Simulation summary

r2SCAN+rVV10 on rescaled rev-vdW-DF2 geometries predicts that Pd_Sc in ScSi(010) (Sc termination, depth 4.8 Å) (cell axes ordered c < a < b) (remark: the same calculation in rev-vdW-DF2 missed its lab check on pure metals) has an energy to replace one scandium atom with palladium using the elemental solids as reservoirs of 1.71 eV.
hybrid DFT (HSE06) predicts that substitutional zinc on the yttrium site in C-type yttrium oxide (charge 0, spin 1/2, on the Y site with 6 O at a mean 2.28 Å, about C1 symmetry, nucleus: O with 1 Zn at 2.21 Å and 3 Y at 2.29 to 2.33 Å, 2.95 Å from the atom with the most spin) (remark: a lower, rearranged state exists) has an integrated p spin density inside the atomic PAW sphere of 0.040 electrons.